First-principles data

Calculations on rhombohedral MgHgZn2S4 in R3m with HSE06 (remark: without LO-TO splitting) yield a highest-frequency Γ mode without LO–TO splitting of 380 cm⁻¹.
Calculations on tetragonal LiCuAl2Se4 in I-42m with HSE06 (remark: without LO-TO splitting) yield a highest-frequency Γ mode without LO–TO splitting of 417 cm⁻¹.
Calculations on tetragonal ordered Hf0.5Ti1.5Ge in I4mm with r2SCAN (remark: without LO-TO splitting) yield a highest-frequency Γ mode without LO–TO splitting of 333 cm⁻¹.
Calculations on hexagonal K3P in P63/mmc (+2.4% biaxial strain in the (0001) plane) with PBEsol (remark: without LO-TO splitting) yield a highest-frequency Γ mode without LO–TO splitting of 177 cm⁻¹.
With HSE06, we obtain for orthorhombic Y2AlSi2 in Immm (+1% biaxial strain in the (001) plane) (remark: without LO-TO splitting) a highest-frequency Γ mode without LO–TO splitting of 361 cm⁻¹.
Calculations on tetragonal TaAu in P4/nmm (-1.2% uniaxial strain along [100]) with PET-OMAD-S (machine-learned potential) (remark: without LO-TO splitting) yield a highest-frequency Γ mode without LO–TO splitting of 176 cm⁻¹.
With PET-OMAD-S (machine-learned potential), we obtain for VMoN in P4/nmm (remark: without LO-TO splitting) a highest-frequency Γ mode without LO–TO splitting of 632 cm⁻¹.
With SevenNet-0 (machine-learned potential), we obtain for L12 Ni3Fe in Pm-3m (remark: without LO-TO splitting) a highest-frequency Γ mode without LO–TO splitting of 293 cm⁻¹.
Calculations on rhombohedral Sc2ZnO4 in R3m with rigid-ion Morse (force field) (remark: without LO-TO splitting) yield a highest-frequency Γ mode without LO–TO splitting of 882 cm⁻¹.
Calculations on rhombohedral Cd2Ga2O5 in R3m with r2SCAN (remark: without LO-TO splitting) yield a highest-frequency Γ mode without LO–TO splitting of 595 cm⁻¹.
With PBEsol, we obtain for rhombohedral Li3NbS3Te in R3m (remark: without LO-TO splitting) a highest-frequency Γ mode without LO–TO splitting of 475 cm⁻¹.
Calculations on MnFe2Ni3 in P2/m with r2SCAN (remark: doubtful: it relaxed to a cell whose proportions differ from the given one's by over 8%; without LO-TO splitting) yield a highest-frequency Γ mode without LO–TO splitting of 293 cm⁻¹.